DFT results

Compound & Space group & Functional & Result \\
\hline
PuHfCl6 & C2/m & r²SCAN+rVV10 & theoretical E$_g$ 0.00 eV \\
BaYCuSe$_3$ & Cmcm, No. 63 & r²SCAN+rVV10 & slope of E$_g$ versus pressure -22.8 meV/GPa; theoretical ∂E$_g$/∂(ln V) 1.21 eV; theoretical a$_V$ (lowest direct gap) 0.07 eV; hydrostatic bulk modulus 52.9 GPa \\
BiInS$_2$ & P2$_1$/m, No. 11 & r²SCAN+rVV10 & DOS at the Fermi level (SOC included) 0.02 per eV per atom \\
Pr$_3$Si$_2$O$_7$Cl$_3$ & P2$_1$, No. 4 & r2SCAN & average Bader charge of Pr 2.28 e; average Bader charge of Si 3.32 e; average Bader charge of O -1.60 e; average Bader charge of Cl -0.76 e \\